Calculated properties

Formula	Symmetry	Theory	Remark	Result
MgMn5Ir2	Amm2	PBE	doubtful	density of states within about 0.2 eV of the Fermi level 1.050 states/eV per atom; spin polarisation near the Fermi level -31.34 %; largest spin moment on one atom 3.046 μB
CoNiCu	P3m1	LDA	-	density of states within about 0.2 eV of the Fermi level 1.125 states/eV per atom; mean Fermi velocity 2.922 10⁵ m/s; spin polarisation near the Fermi level -68.56 %; largest spin moment on one atom 1.690 μB